DFT results

Q: What does PBEsol give for Ga$_{4}$PAsSb$_{2}$ (space group No. 6) (uniaxial strain ε = -1.2% along [100])?
A: The volume is 24.9 Å³/atom.

Task: estimate the rigid-ion Morse (force field) result for CaZnFe$_{4}$O$_{8}$ (space group No. 160) (-4.5% axial strain along [1$\bar{1}$00] at fixed cross-section).
Answer: total energy per atom referenced to zero strain 19.94 meV/atom and uniaxial stress (+ tensile, − compressive) -13.29 GPa

Task: estimate the LDA result for an ultrathin sheet of chromium(III) chloride.
Answer: maximum local spin moment 2.693 Bohr magnetons

Task: estimate the PET-OMat-S (machine-learned potential) result for In$_{2}$Ga$_{3}$Sb$_{5}$ (space group No. 160).
Answer: elastic modulus C$_{44}$ 19.56 GPa

Task: estimate the PBE+D3(BJ) result for PbZrN2 (space group P3m1).
Answer: computed band-gap energy 0.90 eV

Task: estimate the r²SCAN result for SnGe6Si (space group P3m1).
Answer: heat of formation 0.05 eV/atom

Task: estimate the WC result for CsKSnCl$_{6}$ (space group No. 216) (-2.4% axial strain along [001] at fixed cross-section).
Answer: effective mass of electrons 0.58 m_0

Task: estimate the WC result for 3C-SiC (space group F-43m).
Answer: computed smallest direct gap 4.679 eV
In experiments on SiC (F-43m), the smallest direct gap is 6.0 eV (cubic, 300 K).